Computed values

Within DFT (r2SCAN), Cs2LiNd(BO3)2 (Pbcm) is found to have a high-frequency dielectric constant of 2.98, a lattice contribution to the permittivity ε_latt of 6.97, an index of refraction of 1.73, a Δn of 0.009, a reflectivity below the band gap of 0.071 and an electronic polarisability of 17.7 Å³ per formula unit.